First-principles data

We ran DFT (r2SCAN) on a substitutional arsenic impurity at the oxygen site in ruthenium dioxide (RuO2) (P42/mnm, tetragonal) (1 of 16 replaced) and found that its electronic DOS in a window of about ±0.4 eV centered on the Fermi energy is 0.610 states/eV per atom.
We ran DFT (r2SCAN) on a substitutional germanium impurity at the boron site in AlBSb2 (R3m, rhombohedral) (1 of 7 replaced) and found that its electronic DOS in a window of about ±0.4 eV centered on the Fermi energy is 0.118 states/eV per atom.